{"compound": "In single atom on pristine 1H-phase WSe2 monolayer, free-standing", "method": "r2SCAN+rVV10", "remark": "not checked against measurements", "barrier to pass through the sheet from its deepest site [eV]": 5.46}
{"compound": "one Y atom on a free-standing 1H-MoSe2 sheet missing one complete MoSe_6 trigonal prism", "method": "HSE06+rVV10 on r2SCAN+rVV10 geometries", "remark": "not checked against measurements; the empty opening is metastable; leaving the opening costs more", "barrier to pass through the sheet from its deepest site [eV]": 0.17}